1. monoclinic TiCrLaCaO6 (Pc, No. 7): r2SCAN+U electron density-of-states effective mass 2.0 m_e, conduction-band effective DOS at 300 K 7.3e+19 per cm³, energy separation to the next conduction band of the same spin 0.05 eV, hole mass 4.2 m_e, m*_DOS,h 6.3 m_e, effective density of states in the valence band at 300 K 4e+20 per cm³
2. tetragonal InAuSe2 (P4_2/m, No. 84): r2SCAN+rVV10 electric field gradient Vzz at In -5.23 ×10²¹ V/m², indium electric field gradient (EFG) asymmetry parameter 0.00, magnitude of CQ(In) 97.7 MHz, highest-frequency In NQR line 16.3 MHz, electric field gradient Vzz at Se -4.20 ×10²¹ V/m², selenium electric field gradient (EFG) asymmetry parameter 0.69
3. hexagonal TcRb3F8 (P6_3mc, No. 186): r2SCAN shifted to the HSE06 gap ordinary refractive index at 589 nm 1.56, refractive index n in the crystallographic c direction at λ = 589 nm 1.57
4. tetragonal NiWHf2 (P4/mmm, No. 123): DFT (r2SCAN) electric field gradient Vzz at Hf 8.91 ×10²¹ V/m², hafnium electric field gradient (EFG) asymmetry parameter 0.00, magnitude of CQ(Hf) 726 MHz, highest-frequency Hf NQR line 156 MHz, electric field gradient Vzz at W 21.0 ×10²¹ V/m², tungsten electric field gradient (EFG) asymmetry parameter 0.00
5. tetragonal chromium nitride (I4/m, No. 87): DFT (r2SCAN) (remark: metallic, and in good metals electrons carry most of the heat) B/G 2.63, longitudinal sound velocity 5.36 km/s, shear wave velocity 2.70 km/s, average speed of sound 3.02 km/s, θ_Debye 394 K, κ_min 1.1 W m⁻¹ K⁻¹
6. orthorhombic Ga2Sr3Si3 (Cmcm, No. 63): DFT (r2SCAN) mean atoms-in-molecules (AIM) charge on Sr 1.32 e, mean atoms-in-molecules (AIM) charge on Ga -0.58 e, mean atoms-in-molecules (AIM) charge on Si -0.94 e
7. orthorhombic lithium zinc bromide (Pnma, No. 62): DFT (r2SCAN) electron density-of-states effective mass 0.45 m_e, conduction-band effective DOS at 300 K 7.5e+18 per cm³, CB1–CB2 separation 0.45 eV, hole mass 2.7 m_e, m*_DOS,h 4.1 m_e, effective density of states in the valence band at 300 K 2.1e+20 per cm³
8. NaAgOsBr6 (P-31c): r2SCAN+rVV10 electric field gradient Vzz at Na 0.24 ×10²¹ V/m², sodium electric field gradient (EFG) asymmetry parameter 0.26, magnitude of CQ(Na) 0.597 MHz, highest-frequency Na NQR line 0.302 MHz, electric field gradient Vzz at Ag 1.89 ×10²¹ V/m², silver electric field gradient (EFG) asymmetry parameter 0.29
9. monoclinic MnCsO2 (C2/c, No. 15): r2SCAN+U number of 5p electrons per cesium atom in filled states 5.9, cesium 5p band centre (filled states only, valence band top at zero) -7.42 eV, number of 3d electrons per manganese atom in filled states 5.0, manganese 3d band centre (filled states only, valence band top at zero) -2.86 eV, number of 2p electrons per oxygen atom in filled states 5.1, oxygen 2p band centre (filled states only, valence band top at zero) -1.93 eV
10. orthorhombic LaPO (Cmcm, No. 63): DFT (r2SCAN) C11 157 GPa, C12 60.0 GPa, C13 55.8 GPa, C22 111 GPa, C23 41.2 GPa, C33 150 GPa
11. monoclinic HfAs8O18 (C2/c, No. 15): hybrid DFT (HSE06) calculated direct gap Eg^dir 5.25 eV, calculated band gap in the presence of spin-orbit coupling 5.14 eV, calculated Eg^dir (with SOC) 5.25 eV
12. tetragonal SnHg2GeAs4 (I-4, No. 82): r2SCAN+rVV10 color coordinate L* 68, colour parameter a* 4, b* (CIELAB color) -2, chroma (C*ab) 4
13. Nb6Zn7 (R-3m): DFT (r2SCAN) C11 299 GPa, C12 89.4 GPa, C13 93.2 GPa, C33 311 GPa, C44 91.1 GPa, C14 -2.0 GPa
14. MgRh6SiSb3 (P-6m2): DFT (r2SCAN) shortest Rh–Si bond length 2.49 angstrom, shortest Rh–Sb bond length 2.57 angstrom, shortest Mg–Sb bond length 3.06 angstrom
15. monoclinic arsenic oxychloride (P2_1/c, No. 14): r2SCAN+SOC spin splitting ΔEVB 0.00 meV, linear-in-k valence-band spin-splitting parameter 0.00 eV Å, SOC-induced conduction-band spin splitting 0.00 meV, spin-splitting coefficient α for conduction electrons 0.00 eV Å
16. monoclinic Tl2NaRbBr4 (P2/m, No. 10): r2SCAN+rVV10 shifted to the HSE06 gap long-wavelength refractive index 1.91, electronic contribution to the dielectric constant 3.65, optical constant n at 589 nm 1.97, static electronic birefringence 0.022, optical birefringence at 589 nm 0.027, Abbe's number 20